free-standing (111) slab of polar orthorhombic (Pca21) Hf<sub>0.5</sub>Zr<sub>0.5</sub>O<sub>2</sub> with 10 cation layers, polar axis: c, ordering: alternate Hf and Zr planes, adsorbates per 45 Å²: 1 OH⁻ on positive face, 1 H⁺ on negative face / r²SCAN+rVV10 (remark: not checked against measurements) / effective coordination number CN_eff for cation plane 7, starting from the surface with positive polarization charge 6.8 / effective coordination number CN_eff for cation plane 8, starting from the surface with positive polarization charge 6.8 / effective coordination number CN_eff for cation plane 9, starting from the surface with positive polarization charge 6.8 / effective coordination number CN_eff for cation plane 10, starting from the surface with positive polarization charge 5.9